Calculated properties

crystal & symmetry & system & theory & result \\
\hline
In2Te2S & Cc & - & r2SCAN+rVV10 & r2SCAN phonon thermal conductivity in the a direction at 300 K from Boltzmann transport theory 2.55 W/(m K); phonon thermal conductivity along b at 300 K from r²SCAN Boltzmann transport calculations 1.64 W/(m K); κ$_L$ along c at 300 K (r2SCAN-BTE) 2.62 W/(m K); Λ$_{50}$ at 300 K (phonon BTE, r2SCAN) 58.5 nm; direction-averaged phonon thermal conductivity of the isotopically pure crystal at 300 K from the Boltzmann transport equation with r2SCAN 2.21 W/(m K); r2SCAN BTE 4ph share of heat-carrying phonon scattering at T = 300 K 14.8 % \\
Ga$_8$O$_{14}$Si & Pmc2$_1$, No. 26 & - & HSE06 hybrid DFT & calculated direct band gap 4.06 eV; bandgap calculated with spin–orbit coupling (SOC) 4.06 eV \\
SrCaAl4 & F-43m & - & r2SCAN meta-GGA & V/N 22.4 A^3/atom \\
Al5As3Se3 & Cm & carriers: both & PBEsol, with HSE06's band energies & hole weighted mobility μ$_w$ (mobility × DOS mass^(3/2)) 43 cm2/V·s; hole transport lifetime τ$_{tr}$ 5 fs; absolute value of the Seebeck coefficient S at p = 10¹⁸ cm⁻³ (p-type, same model) 560 uV/K; hole density-of-states effective mass (HSE06 bands) 2.82 m0; ambipolar carrier mobility 17.4 cm2/V·s \\
rock-salt protactinium nitride & - & - & Ziman's formula (on r2SCAN's electron-phonon coupling, with PBEsol's spin-orbit correction) & temperature coefficient of the phonon-limited resistivity at 300 K (r2SCAN, with any spin-orbit correction) 0.410 % per K \\
intermetallic TiTa$_4$Nb$_4$ & I4/mmm, No. 139 & - & r2SCAN meta-GGA & magnetization M 0.00 μ_B/atom \\
lithium scandium sulfide LiScS$_2$ & R$\bar{3}$m, No. 166 & - & strained cells' levels (r2SCAN, without spin-orbit coupling) & deformation potential Ξ of the conduction band 3.4 eV \\
(010)-oriented B$_2$C$_2$Mg surface & Pnnm, No. 58 & - & r2SCAN meta-GGA & IP 2.51 eV \\
O$_3$SiV & C2/c, No. 15 & - & r2SCAN+rVV10 & ΔE$_f$ -2.76 eV atom⁻¹ \\
CuGaGeS$_4$ & I$\bar{4}$, No. 82 & - & r2SCAN+rVV10 & ΔE$_f$ -0.58 eV atom⁻¹ \\
potassium silver hafnium telluride KAgHfTe$_3$ & P2$_1$/m, No. 11 & (001) surface plane & r2SCAN meta-GGA & E$_{surf}$ 0.25 J m⁻² \\
(111)-oriented intermetallic V$_3$Zn surface & Pm$\bar{3}$n, No. 223 & - & r2SCAN meta-GGA & E$_{surf}$ 2.35 J m⁻² \\